DFT results

- gaseous BH2(NH3), name: amminedihydridoboron: ωB97M-V//ωB97X-D3(BJ) B 2p character of the vertically ionized orbital 82 %, B 2s character of the vertically ionized orbital 6 %, H 1s character of the vertically ionized orbital 5 %, weight of the vertical-ionisation hole orbital outside the span of the occupied free-atom shells 6 %, RMS radius of the orbital vacated by vertical ionization 1.5 angstrom
- Al in Fm-3m, migration of a substitutional Re impurity atom into a neighboring V_Al, jump vector (0, 0.5, 0.5) in fractional coordinates, jump length 2.83 Å: r²SCAN (remark: not checked against measurements; may depend on the cell's size) saddle-point energy relative to the initial state 2.46 eV
- diamond cubic Si, Ge_{Si}–v_{Si} center, charge +1, spin 1/2, about Cs symmetry, nucleus: Si with 3 Si at 2.34 to 2.37 Å, 3.86 Å from the atom with the most spin, mean of 2 alike: HSE (remark: sensitive to the k-mesh; rough, as it's sensitive to the k-mesh; the isotropic part lacks core polarization) smallest-magnitude principal value of the ²⁹Si hyperfine tensor -19.8 MHz, intermediate-magnitude principal value of the ²⁹Si hyperfine tensor -20.8 MHz, silicon-29 hyperfine interaction along the principal axis of strongest coupling -26.0 MHz
- O⁻ production by DEA to gas-phase SbO2Br with SbOBr as the neutral fragment: B2GP-PLYP-D3(BJ)//ωB97X-D3(BJ) (remark: not checked against measurements) thermodynamic energy threshold E_thr at 0 K 0.82 eV
- monoclinic HfO2, point defect N_{O}, 3-fold Hf-coordinated O site, mean distance 2.08 Å, total magnetic moment 0 μB for q = +3 and 1 μB for q = +2, metastable configuration for q = +2: DD-r2SCAN + one-dimensional multiphonon theory with HSE06 coupling (remark: one charge is never the lowest (negative U); a lower electronic state was found; the carrier changes its orbital on the way; one vibration describes it poorly; the host also self-traps holes; the repulsion is overstated; such values missed their lab check badly, and real capture can be far faster) direct non-radiative multiphonon capture cross-section for holes at room temperature, defect initially in charge state +2 2.4e-20 cm²
- anatase TiO2 in I41/amd, N on O's site next to N on O's site, charge +2: r²SCAN O Bader charge (mean of 2 atoms, 4.9 Å from defect centre) -1.12 e
- a-Ta2O5 (4.7 OH/nm²), reaction OH* + EtOH → OEt* + H2O (EtOH = ethanol), surface cell area 1.27 nm², p = 10 Pa: transition-state theory on ωB97M-V//r2SCAN+rVV10 (remark: r2SCAN+rVV10 missed its lab check on sticking probabilities; one patch of a glass that a learned potential made; the slab has a lower form) log10 of net reaction events per site per second at 150 °C, disregarding competing reactions 3.6, log10 of net reaction events per site per second at 250 °C, disregarding competing reactions 3.6, log10 of net reaction events per site per second at 350 °C, disregarding competing reactions 3.0, log10 of net reaction events per site per second at 450 °C, disregarding competing reactions 2.6
- the reactant complex of the gas-phase protolysis MoCl5 + (CH3)2NNH2 → Mo(CH3N(CH3)NH)Cl4 + HCl, doublet: r2SCAN-D4//ωB97X-D3(BJ) (remark: not checked against measurements) relative enthalpy ΔH at 298 K (isolated reactants taken as zero) -105.6 kJ mol⁻¹
- Ni(Me-amd)2 adsorbed on Ni/Si-terminated NiSi(111), Me-amd: N,N'-dimethylacetamidinate: rev-vdW-DF2 (remark: this method missed its lab check on binding energies) Gibbs adsorption energy within the harmonic approximation at 200 °C and 10 Pa -3.02 eV, Gibbs adsorption energy within the harmonic approximation at 300 °C and 10 Pa -2.65 eV, Gibbs adsorption energy within the harmonic approximation at 400 °C and 10 Pa -2.28 eV
- YSi in Cmcm, point defect v_{Si}: RPBE + transition-state theory with r2SCAN vibrations (remark: the same calculation in r2SCAN missed its lab check on diffusion in compounds) log10 D_d ∥ c (defect diffusivity in cm²/s, T = 300 °C) -9.3
- Pca2₁ Hf0.5Zr0.5O2 with Ga on 12.5% and Nb on 12.5% of the cation sites, stress-free, one SQS (Hf12Zr12Ga4Nb4O64), homogeneous switching, polar layers become spacers and spacers become polar: r²SCAN (remark: not checked against measurements; another path to the same state is lower) switching barrier E_b 16.1 meV per formula unit
- gaseous RuCl3Br, name: bromotrichlororuthenium: PBE0-D3(BJ)//ωB97X-D3(BJ) (remark: not checked against measurements) anion VDE 4.53 eV
- ligand exchange between TiI4 and SiH3N(CH3)2 to give Ti(N(CH3)2)I3 and SiH3I in the gas phase: r2SCAN-D4//ωB97X-D3(BJ) (remark: not checked against measurements) reaction enthalpy ΔH_r (298 K) -6.2 kJ mol⁻¹
- InGaZnO4 (amorphous, low density, 5.53 g/cm³), O atom (bonded to 2 In and 1 Zn at 1.96 to 2.12 Å), melt-quench model no. 8, without defects: r²SCAN (remark: such values missed their lab check; a learned potential made the glass) ¹⁷O quadrupole coupling constant (C_Q) -3.81 MHz, electric-field-gradient (EFG) asymmetry η 0.43
- Mo2N in I41/amd, free-standing [110] nanowire (d = 0.55 nm), 12 atoms/cell, cell formula Mo8N4, 300 K, I ∥ wire axis: PBEsol + non-self-consistent spin-orbit coupling on rescaled r2SCAN geometries (remark: not checked against measurements; partly reconstructed from the ideal cut; functionals differ widely on its moments; its moments gain little, and may vanish with more k-points) ballistic-limit conductance (chemical potential shift Δμ = -0.2 eV) 0.915 G₀, ballistic-limit conductance (chemical potential shift Δμ = -0.1 eV) 1.47 G₀, ballistic-limit conductance (chemical potential shift Δμ = +0.1 eV) 1.07 G₀, ballistic-limit conductance (chemical potential shift Δμ = +0.2 eV) 0.789 G₀
- NH2/NH-terminated β-Si3N4(0001) (6.0 NH2/nm², 6.0 NH/nm²), etch step (*N)2(*NH)SiH + H2O(g) → (*N)2SiH(OH)···*NH2 (H2O adding across the Si-N back bond (to *NH)), 1.50 nm² surface cell: HSE06-D3(BJ)//r2SCAN+rVV10 (remark: not checked against measurements) energy change on adsorption of the intact reactant (negative if bound) -0.42 eV, energy change on forming the product from the separated reactants 0.51 eV
- S-site Ge in free-standing 2H-WS2 single layer: HSE (remark: such sites, shapes and spins missed their lab check) total spin magnetization for charge state +1 1 μ_B, Ge–W bond length to the nearest neighbor (q = +1) 2.83 angstrom, net atomic charge of Ge from Bader analysis, charge state +1 0.38 e, total spin magnetization for charge state 0 2 μ_B, Ge–W bond length to the nearest neighbor (q = 0) 2.79 angstrom, net atomic charge of Ge from Bader analysis, charge state 0 0.21 e
- the gas-phase dissociative electron attachment e⁻ + VO2Cl → VO2 + Cl⁻: B2GP-PLYP-D3(BJ)//ωB97X-D3(BJ) (remark: not checked against measurements) thermodynamic energy threshold E_thr at 0 K 1.31 eV
- CHCNC* → CHC* + CN* on Ru(10-15): r2SCAN+rVV10//rev-vdW-DF2 (remark: not checked against measurements) ΔE_rxn (species adsorbed separately) -1.85 eV
- reaction of H3PO4 with the arsenic-doped oxide model cluster Si(OH)3-OAs(OH)2 in water that breaks the Si–O bond, plus 3 explicit H2O, etchant conc. 1 M, proceeding associatively: LC-ωPBE-D3(BJ)/SMD//B3LYP-D4 (remark: this method missed its lab check) Gibbs free energy of the reactant complex relative to the separated reactants at 25 °C 14.9 kJ mol⁻¹, Gibbs energy of activation Δ‡G for TS1 measured from the isolated reactants (formation of the Si-O bond, 25 °C) 60.8 kJ mol⁻¹, Gibbs free energy of the first intermediate (adduct) relative to the separated reactants at 25 °C 50.6 kJ mol⁻¹, ΔG(IM2) relative to isolated reactants (adduct, T = 25 °C) 56.8 kJ mol⁻¹, G(TS3, Si-O breaking) − ΣG(isolated reactants) at 25 °C 63.2 kJ mol⁻¹, relative free energy of the product complex (PC) at 25 °C, with the sum of the isolated reactants set to zero 10.5 kJ mol⁻¹
- diffusion of the Si self-interstitial along the Σ3 (112)[1-10] symmetric tilt grain boundary in fluorite CoSi2: RPBE (remark: not checked against measurements; the defect's lowest form includes an antisite, and might come apart) point-defect segregation energy from bulk CoSi2 (negative if exothermic) -0.25 eV
- gaseous GaMe3(py), py: pyridine: PBE0-D3(BJ) magnitude of the dipole moment 5.89 D, E_HOMO -6.53 eV, calculated HOMO-LUMO energy gap 4.72 eV, zero point energy 520.2 kJ mol⁻¹, entropy at 298 K and standard pressure 482 J/(mol K), strongest IR band position (harmonic) 3111 cm^-1
- the gas-phase ion-pair formation e⁻ + Si(nPr)Cl2 → SiCl2⁻ + nPr⁺ (rearranged) + e⁻: B2GP-PLYP-D3(BJ)//ωB97X-D3(BJ) (remark: not checked against measurements) thermodynamic energy threshold E_thr at 0 K 7.96 eV
- bare Cu(111), reaction HfCp(NMe2)3 → Hf(C5H5)(NMe2)2* + NMe2* (HfCp(NMe2)3 = (cyclopentadienyl)tris(dimethylamido)hafnium) at a full inhibitor layer of acetylacetone (enol) (bound by Hacac → C5H7O2* + ½ H2; 2.7 per nm²), 1.48 nm² cell: rev-vdW-DF2//r2SCAN+rVV10 (remark: not checked against measurements; a structure isn't fully relaxed; from a constrained structure, not a true saddle; the inhibitors move aside, over an unknown barrier) E_TS relative to the separated reactants 1.74 eV, activation energy E_a referenced to the adsorbed state 2.35 eV, change in transition-state energy on inhibition, inhibited minus uninhibited, most favourable site on each surface 1.93 eV